Simulation summary

- bismuth phosphide (C2/m, #12), at 0.5 GPa: PET-OMAD-S (machine-learned potential) mean atomic volume 27.5 Å³ per atom
- SnNbTiHf (P4mm, #99), (001) in-plane biaxial strain of -0.8%: HISS electronic DOS in a window of about ±0.2 eV centered on the Fermi energy 0.418 states/eV per atom, average band velocity magnitude at E_F 5.417 10⁵ m/s, ΔE vs. the undeformed cell 1.760 meV per atom, direction-averaged in-plane stress σ_ip (positive for tension) -1.825 GPa
- BaLaO₂Br (I4mm, #107): PBEsol formation energy per atom -3.01 eV atom⁻¹
- BiCuCa (P6₃mc, #186): SOGGA B_0 56 GPa
- Y₄AsSb₃ (Cmmm, #65): MACE-MPA-0 (machine-learned potential) formation energy per atom -1.25 eV atom⁻¹
- SnAu (Pm-3m, #221): LDA (remark: doubtful) average band velocity magnitude at E_F 12.74 10⁵ m/s
- RuMoCa₂O₆ (C2/m, #12): PBEsol+DMFT largest screened d-shell local moment in the paramagnetic phase 0.625 μB, maximum equal-time d-shell moment 1.600 μB, quasiparticle mass renormalization 1.819
- Pt₃Co₂IrMo₂ (Pmm2, #25): PET-OMat-S (machine-learned potential) B_0 244 GPa